Computed values

[DFT (PBE)] Sn6Mn4Sm (C2, No. 5): volume = 20.8 Å³/atom
[DFT (PBE)] TiCuAl (P3m1): volume = 15.0 Å³/atom
[DFT (PBEsol)] HfZrSi4 (P2/c), on the lattice of HfTiSi4: calculated band gap = 0.00 eV
[PET-OMat-S (machine-learned potential)] NbMoS4 (Cmmm, No. 65): lowest optical phonon at the zone centre (negative if imaginary) = 42.24 cm⁻¹